lead copper platinum oxide (PbCuPt2O6) (Cmmm, no. 65); DFT-r2SCAN; calculated VBM–CBM gap: 0.00 eV
C5H4P2O3Te2 (P-1); M11; calculated VBM–CBM gap: 6.25 eV